Calculated properties

Pd at the coincidence-site interface joining Mo(001) to TiN(001), solute on the most open Mo site, one per 0.79 nm², 8:9 cell match, 45° rotation, TiN strain -0.7% and -0.7%; r2SCAN meta-GGA (remark: not checked against measurements; an idealized interface, with no sites tried inside the TiN); segregation energy from a substitutional site in bulk Mo (negative if bound): -0.49 eV
hydrogen-covered silicon (001)-2×1 surface containing nonrebonded SB steps, reaction SiHCl3(g) + H* → SiHCl2* + HCl(g) (exchange with a surface group; the two bonds swap partners) at a surface Si atom at a step's edge, 4.73 nm² surface cell; r2SCAN+rVV10; length of the new Si-Si bond in the product: 2.36 Å